{"compound": "Cs2HF", "space_group": "R-3m", "system": "+1.2% uniaxial strain along [0001]", "method": "LDA", "remark": "doubtful; without LO-TO splitting", "highest-frequency Γ mode without LO–TO splitting [cm-1]": 638}
{"compound": "TiReS4", "space_group": "P-6m2", "method": "PBE+D3(BJ)", "near-Fermi-level density of states (DOS, window half-width ≈ 0.2 eV) [states/eV per atom]": 0.624, "electron spin polarization in an energy window around E_F [%]": 36.88, "maximum atom-resolved spin moment [Bohr magnetons]": 0.335}
{"compound": "Zn8Se2Te3S3", "space_group": "Pm", "method": "PBE", "enthalpy of formation [eV atom⁻¹]": -0.61}
{"compound": "GdYbAl2O6", "space_group": "P-3m1", "system": "at 5 GPa", "method": "PBEsol", "volume [Å^3/atom]": 11.3}
{"compound": "Hf2ZrSe6", "space_group": "P-31m", "system": "at 1.5 GPa", "method": "HSE06", "calculated VBM–CBM gap [eV]": 0.57}
{"compound": "Li2MgSn", "space_group": "Fm-3m", "system": "on the lattice of Li2MgPb", "method": "PBEsol", "calculated VBM–CBM gap [eV]": 0.00}
{"compound": "NbWS2Se2", "space_group": "P3m1", "method": "GFN1-xTB (tight binding)", "lowest zone-centre optic mode frequency (negative when imaginary) [cm-1]": 14.59}
{"compound": "GaAlNP", "space_group": "P3m1", "system": "-3% biaxial strain in the (10-10) plane", "method": "PET-OMAD-S (machine-learned potential)", "strain energy [meV atom⁻¹]": 19.00, "mean in-plane stress σ_∥ (positive = tensile) [GPa]": -6.609}
{"compound": "La2MgMoO6", "space_group": "R-3", "method": "PBE", "enthalpy of formation [eV atom⁻¹]": -2.85}
{"compound": "SnHfO4", "space_group": "Cmmm", "method": "rVV10", "volume [Å^3/atom]": 12.9}
{"compound": "β-Si3N4", "system": "+2.4% uniaxial strain along [1-100]", "method": "PBE", "static dielectric constant": 8.3, "measured": "unstrained Si3N4 (β, P63/m): static permittivity 7.9 (ceramic, 298 K)"}
{"compound": "ScZnInO4", "space_group": "R3m", "method": "MACE-MPA-0 (machine-learned potential)", "remark": "without LO-TO splitting", "highest-frequency Γ mode without LO–TO splitting [cm-1]": 648}
{"compound": "ordered W0.5Mo0.5N", "space_group": "Imm2", "system": "-1.6% biaxial strain in the (010) plane", "method": "PBEsol", "volume [Å^3/atom]": 9.7}
{"compound": "CdMg3O4", "space_group": "Cm", "method": "PBEsol", "enthalpy of formation [eV atom⁻¹]": -2.27}
{"compound": "TaMnB4", "space_group": "Pmmm", "method": "r²SCAN", "total magnetic moment per atom [Bohr magnetons per atom]": 0.00}
{"compound": "RbSr2V3O10", "space_group": "P4/mmm", "method": "r²SCAN", "total magnetic moment per atom [Bohr magnetons per atom]": 0.00}